{"formula": "LiTlReBr6", "sg": "P-31c, no. 163", "xc": "r2SCAN+rVV10", "nearest-neighbour Re–Br distance [Å]": 2.52, "nearest-neighbour Li–Br distance [Å]": 2.69, "nearest-neighbour Tl–Br distance [Å]": 3.22}